{"compound": "Be2SeS", "space_group": "I-42d", "system": "neutral Se vacancy, Se-rich", "method": "r2SCAN", "formation energy of the unrelaxed defect [eV]": 5.25, "net magnetic moment change Δμ [μB]": 0.0}
{"compound": "Cu8Si", "space_group": "I4/mmm, No. 139", "system": "neutral Cu vacancy (V_{Cu}), Wyckoff site 8h, x = 0.34, y = 0.34, z = 0, copper-rich growth", "method": "r2SCAN", "formation energy of the unrelaxed defect [eV]": 0.91, "net magnetic moment change Δμ [μB]": 0.0}
{"compound": "Sr2FeCrAsO3", "space_group": "P4/nmm, No. 129", "system": "neutral Cr vacancy (V_{Cr}), in the chromium-rich limit", "method": "r2SCAN", "formation energy of the unrelaxed defect [eV]": 7.40}
{"compound": "CaCo2Ge2", "space_group": "I4/mmm", "system": "neutral Ca vacancy, Ca-rich", "method": "r2SCAN", "formation energy of the unrelaxed defect [eV]": 3.51, "net magnetic moment change Δμ [μB]": 0.0}
{"compound": "FeNiPt2", "space_group": "P4/mmm, No. 123", "system": "neutral Fe vacancy (V_{Fe}), in the iron-rich limit", "method": "r2SCAN", "formation energy of the unrelaxed defect [eV]": 1.45, "net magnetic moment change Δμ [μB]": -3.8}
{"compound": "barium metatantalate", "space_group": "P-31m, No. 162", "system": "neutral Ta vacancy (V_{Ta}), in the tantalum-rich limit", "method": "r2SCAN", "formation energy of the unrelaxed defect [eV]": 18.78, "net magnetic moment change Δμ [μB]": 1}
{"compound": "Fe2MnSi", "space_group": "Fm-3m, No. 225", "system": "neutral Fe vacancy (V_{Fe}), in the iron-rich limit", "method": "r2SCAN", "formation energy of the unrelaxed defect [eV]": 1.22, "net magnetic moment change Δμ [μB]": 0.3}
{"compound": "Li4LaAg5", "space_group": "P4/mmm", "system": "neutral Li vacancy, site 2g at 0 0 0.23, Li-rich", "method": "r2SCAN", "remark": "Another defect let the crystal relax to a form that is 5 meV per atom lower, so the crystal may be unstable, though in a metal so small a gain may come from the sampling of k-points", "formation energy of the unrelaxed defect [eV]": 1.18, "net magnetic moment change Δμ [μB]": 0.1}